Calculated properties

[r2SCAN meta-GGA] Ge₄SSeTe₂ (R3m), neutral antisite germanium on the selenium sublattice, vs. pure elements, 32 atoms/cell (remark: doubtful): formation energy E_f = 1.6 eV
[DFT (PBEsol)] Sc4SbS2 (P21/m), neutral Sc vacancy (4-fold site), 28-atom cell, from the pure elements (remark: doubtful: it relaxed to a cell whose proportions differ from the given one's by over 8%): formation energy E_f = 2.1 eV